Calculated properties

r²SCAN run on Rh2MgCaC2 (Fmmm) finished: average volume per atom = 15 A^3/atom
r²SCAN run on Al2CuAgO4 (P-6m2) (remark: doubtful) finished: hole conductivity effective mass (directional harmonic mean) = 6.457 m_e
HSE03 run on NiIr (P4/mmm) finished: DOS within ~0.2 eV of EF = 0.754 states/eV per atom, Fermi-surface average of vF = 6.048 10⁵ m/s
PBEsol+DMFT run on NiIrSr2 (R3m) finished: calculated E_gap = 0.0 eV
r²SCAN run on chalcopyrite cadmium tin diarsenide, under biaxial strain of +0.8% in the (110) plane finished: min. optical phonon freq. at Γ (imag. as negative) = 45.52 cm⁻¹
rev-vdW-DF2 run on InAg4Sr (F-43m) finished: DOS within ~0.2 eV of EF = 0.459 states/eV per atom
SevenNet-0 (machine-learned potential) run on Cd4Mg2S3Se3 (P2/m) finished: formation energy = -0.7 eV/atom
GFN1-xTB (tight binding) run on MoNbS4 (Amm2) (remark: doubtful: it relaxed to a cell whose proportions differ from the given one's by over 8%) finished: calculated E_gap = 0.0 eV